Calculated properties

## HfSSe-on-GaSe bilayer, AbbA BaC stacked, with the HfSSe layer ordered Se-Hf-S upward, stacking listed bottom to top, anions in uppercase, layers strained to a common in-plane lattice constant
rev-vdW-DF2 results
remark: not checked against measurements; sensitive to the choice of valence shells
distance from the top atomic plane of the lower layer to the bottom atomic plane of the upper layer: 3.226 Å